DFT results

rhombohedral Tl2InGaCl6 (R-3) by r2SCAN+rVV10 => energy separation between the two highest valence bands 1.11 eV
orthorhombic LaFeSi2 (Cmcm) by DFT-r2SCAN (remark: With all its spins parallel, the crystal lies 22 meV per spin above this order in r2SCAN, which is far less than in the model. So its spins don't follow the model, and none of these values can be relied on) => ΘCW -669 K